Computed values

crystal  system  functional  remark  C 1s binding energy (referenced to the vacuum level, calibrated to one measured line) [eV]  C 1s BE shift from C with 4 bonded H neighbors in CH<sub>4</sub> vapor [eV]  initial-state component of the C 1s binding energy shift with respect to C coordinated by 4 H atoms in gaseous CH<sub>4</sub> [eV]  screening term in ΔE<sub>B</sub>(C 1s) relative to C bound to 4 H in CH<sub>4</sub>(g) [eV]
gaseous triethylantimony (SbEt3)  C atom (bonded to 3 H and C; one of 3 alike), isolated molecule  r2SCAN ΔSCF on r2SCAN+rVV10 geometries  its lab check passed, but lacked some of these elements  290.40  -0.44  0.37  -0.81